Computed values

At the B2GP-PLYP-D3(BJ)//ωB97X-D3(BJ) level, the gas-phase dissociative electron attachment e⁻ + BBr3(NCMe) → BBr3⁻ + MeCN (NCMe: acetonitrile) (remark: not checked against measurements) shows a thermochemical threshold at 0 K of -0.37 eV.